Computed values

[vdW-DF-cx] ScZrRuFe (space group F-43m): calculated E_gap = 0.00 eV
[DFT-r2SCAN] (110)-oriented V2Mn3Al surface (space group P4/mmm), 8.1 Å thick film (remark: doubtful): calculated E_gap = 0.00 eV